First-principles data

Within LDA, tetragonal AgInSnS4 (silver indium tin sulfide) in I-4 is found to have an elastic Debye temperature θD of 231.6 K.

Within PBEsol, orthorhombic TaWMo2C4 (tantalum tungsten molybdenum carbide) in Pmm2 is found to have an elastic Debye temperature θD of 655.7 K.